{"compound": "initially adsorbate-free Mo(110) slab with Br added at an areal density of 3.6 nm⁻²", "system": "recoil ejection of Br from the surface, topmost Br, bonded to 3 Mo atoms of the slab, initial velocity along the outward normal, 0.84 nm² supercell, T = 0 K", "method": "r2SCAN molecular dynamics", "remark": "this method missed its lab check on differences between elements' cohesive energies; the fragment may still share charge with the slab where its flight was stopped", "E_th for recoil ejection [eV]": 4.29, "ratio of the threshold recoil energy T_th to the fixed-atom removal energy E_rem": 1.03}
{"compound": "chlorinated m-HfO2(-111) with 2.3 on-top Cl and 6.9 bridge-site Cl per nm²", "system": "recoil ejection of HfCl from the surface, outward normal recoil direction for the entire HfCl unit, held by 5 Hf-O and 1 Hf-Cl bonds to the surface, Hf 2.30 Å below the uppermost atom, 1.31 nm² slab at 0 K", "method": "r2SCAN molecular dynamics", "remark": "not checked against measurements; may be off, as the trajectory didn't conserve energy well; it probably has to squeeze past another atom; the threshold for a recoil of one of its atoms alone could be quite different", "threshold recoil energy at which the Hf leaves as HfClO2 [eV]": 22.2}